* Si (elemental silicon) (#227), cleavage through a sheet of Ge on Si sites in the (100) plane, Ge areal density 1.69 nm⁻², i.e. 1 per 4 in-plane primitive cells, uncharged cell, interlayer spacing 1.36 Å at the cut: HSE06 on r2SCAN geometries (remark: not checked against measurements) change in the relaxed work of separation per Ge atom (its segregation energy from the crystal to the new surface, negative if it embrittles) -0.37 eV, relative change in the relaxed work of separation (from the pure crystal's) -3.5 %, relaxed work of separation (both faces together) 2.77 J/m²